DFT results

iron diiodide (FeI2), two-dimensional crystal, +0.5% in-plane biaxial strain by HSE06 (remark: not the ground state; doubtful: this k-mesh is coarse for a metal) -> work function 5.25 eV
δ-molybdenum mononitride (No. 186), W_Mo (site 2 of 2), 12.5% W substitution by PBE -> density of states within about 0.4 eV of the Fermi level 0.407 states/eV per atom
In3Y, (111) slab, slab thickness of about 10 Å by r2SCAN+rVV10 -> work function 4.12 eV
Ga3Ta12Ge (No. 202) by PBE -> volume 17.5 Å³ per atom
cubic BN, zinc replacing boron, on 1 of 27 sublattice sites by HSE06 (remark: doubtful) -> net spin moment of the cell 0.250 μB, largest spin moment on one atom 0.027 μB
2H-WTe2 (P63/mmc), sheet, 2 layers by rev-vdW-DF2 -> hole mass (harmonic mean over directions) 0.415 m_e
Al4Sr, (100) slab, approximately 9 Å thick, with Ba on the outermost Sr sites by PBE+D4 -> calculated band gap 0.00 eV
Mo3W4 (001) (No. 139), slab thickness = 11.0 Å by EAM (force field) -> surface energy 3.21 J/m²